Simulation summary

Crystal; Symmetry; System; Method; Computed direct gap Eg,dir [eV]
Cd3HgSe4; I-42m; -; r2SCAN0; 1.945
MgCN2; P6_3/mmc, no. 194; under an applied pressure of 3 GPa; rSCAN; 4.537
CaLu2SnO6; R3, no. 146; -; r2SCAN+D3(BJ); 4.008
Ba2CdS3; Immm, no. 71; -; PBEsol+SOC; 1.756